Simulation summary

## Y3PS6 in Cmc21
r2SCAN meta-GGA results
nearest neighbours (P–S): 2.14 Å
nearest neighbours (Y–S): 2.67 Å

## Sr2CoGe2 in C2/m
r2SCAN meta-GGA results
nearest neighbours (Co–Ge): 2.38 Å
nearest neighbours (Sr–Ge): 3.09 Å

## Tl2CaBr4 in Pbam
r2SCAN+rVV10 results
nearest neighbours (Ca–Br): 2.85 Å
nearest neighbours (Tl–Br): 3.25 Å

## CaCu3Ge in Cmcm
r2SCAN meta-GGA results
nearest neighbours (Cu–Ge): 2.39 Å
nearest neighbours (Ca–Ge): 3.07 Å

## Cs2NbCl6 in I4/mmm
r2SCAN+rVV10 results
nearest neighbours (Nb–Cl): 2.40 Å
nearest neighbours (Cs–Cl): 3.60 Å

## RbCr2SnO8 in C2/m
r2SCAN+U results
nearest neighbours (Cr–O): 1.60 Å
nearest neighbours (Sn–O): 2.04 Å
nearest neighbours (Rb–O): 2.95 Å

## Y2Ir5SnSi2 in P4/mbm
r2SCAN meta-GGA results
nearest neighbours (Ir–Si): 2.43 Å
nearest neighbours (Y–Si): 2.77 Å
nearest neighbours (Ir–Sn): 2.84 Å

## LiCeEuSe3 in Cmcm
r2SCAN+rVV10 results
nearest neighbours (Li–Se): 2.50 Å
nearest neighbours (Ce–Se): 2.96 Å
nearest neighbours (Eu–Se): 3.07 Å

## Zr6VTe2 in P-62m
r2SCAN meta-GGA results
nearest neighbours (Zr–V): 2.67 Å
nearest neighbours (Zr–Te): 3.00 Å

## Sc6AuAl3 in P21/m
r2SCAN meta-GGA results
nearest neighbours (Sc–Au): 2.66 Å
nearest neighbours (Sc–Al): 2.82 Å
nearest neighbours (Sc–Sc): 3.02 Å

## AgFe3(CO3)4 in R32
r2SCAN+U results
nearest neighbours (C–O): 1.27 Å
nearest neighbours (Fe–O): 2.03 Å
nearest neighbours (Ag–O): 2.47 Å

## Ni2Pd9Ag in P4/mmm
r2SCAN meta-GGA results
nearest neighbours (Ni–Pd): 2.68 Å
nearest neighbours (Pd–Pd): 2.70 Å
nearest neighbours (Pd–Ag): 2.75 Å

## C26H36N4O8Zn in P-1
r2SCAN+rVV10 results
nearest neighbours (Zn–O): 2.10 Å

## Sc3Ni2Si4 in Pnma
r2SCAN meta-GGA results
nearest neighbours (Ni–Si): 2.27 Å
nearest neighbours (Sc–Si): 2.61 Å

## Ti3Fe20B6 in Fm-3m
r2SCAN meta-GGA results
nearest neighbours (Fe–B): 2.13 Å
nearest neighbours (Ti–Fe): 2.50 Å

## Sr2CrNbO6 in C2/m
r2SCAN+U results
nearest neighbours (Cr–O): 1.98 Å
nearest neighbours (Nb–O): 1.98 Å
nearest neighbours (Sr–O): 2.59 Å

## YbPd2Si in Pnma
r2SCAN meta-GGA results
nearest neighbours (Pd–Si): 2.48 Å
nearest neighbours (Yb–Si): 2.94 Å

## Mg2Ag3 in C2/m
r2SCAN meta-GGA results
nearest neighbours (Mg–Ag): 2.83 Å

## K2USb2Se6 in C2/m
r2SCAN+rVV10 results
nearest neighbours (U–Se): 2.82 Å
nearest neighbours (Sb–Se): 2.84 Å
nearest neighbours (K–Se): 3.29 Å

## Ta3Nb4Au in Pmmm
r2SCAN meta-GGA results
nearest neighbours (Ta–Nb): 2.80 Å
nearest neighbours (Nb–Au): 2.84 Å

## ZrNiZn2 in Pmmn
r2SCAN meta-GGA results
nearest neighbours (Zn–Zn): 2.48 Å
nearest neighbours (Ni–Zn): 2.55 Å
nearest neighbours (Zr–Ni): 2.68 Å

## NaNpI6 in R-3
r2SCAN+U results
nearest neighbours (Np–I): 2.97 Å
nearest neighbours (Na–I): 3.23 Å

## CaCuScTeSe2 in Cmcm
r2SCAN meta-GGA results
nearest neighbours (Cu–Se): 2.41 Å
nearest neighbours (Cu–Te): 2.58 Å
nearest neighbours (Sc–Se): 2.74 Å
nearest neighbours (Ca–Se): 3.01 Å

## Ca3Cu6Zn2 in Im-3m
r2SCAN meta-GGA results
nearest neighbours (Cu–Zn): 2.51 Å
nearest neighbours (Ca–Cu): 2.92 Å

## Ba4AmRu3O12 in C2/m
r2SCAN meta-GGA results
nearest neighbours (Ru–O): 1.94 Å
nearest neighbours (Am–O): 2.20 Å
nearest neighbours (Ba–O): 2.73 Å

## La6RhSb2 in P-62m
r2SCAN+rVV10 results
nearest neighbours (La–Rh): 2.96 Å
nearest neighbours (La–Sb): 3.37 Å

## TaFe2Pd9 in P4/mmm
r2SCAN meta-GGA results
nearest neighbours (Fe–Pd): 2.69 Å
nearest neighbours (Pd–Pd): 2.74 Å
nearest neighbours (Ta–Pd): 2.74 Å

## Ba2Au5Al in I4mm
r2SCAN meta-GGA results
nearest neighbours (Au–Al): 2.54 Å
nearest neighbours (Ba–Au): 3.37 Å

## SrLa2ZnO5 in I4/mcm
r2SCAN meta-GGA results
nearest neighbours (Zn–O): 1.94 Å
nearest neighbours (La–O): 2.32 Å
nearest neighbours (Sr–O): 2.85 Å

## CsSn in I41/acd
r2SCAN meta-GGA results
nearest neighbours (Sn–Sn): 2.95 Å
nearest neighbours (Cs–Sn): 4.04 Å

## VMnAlB2 in Amm2
r2SCAN meta-GGA results
nearest neighbours (B–B): 1.76 Å
nearest neighbours (V–B): 2.21 Å
nearest neighbours (Mn–B): 2.24 Å
nearest neighbours (Al–B): 2.26 Å

## iron distannide in I4/mcm
r2SCAN meta-GGA results
nearest neighbours (Fe–Fe): 2.66 Å
nearest neighbours (Fe–Sn): 2.81 Å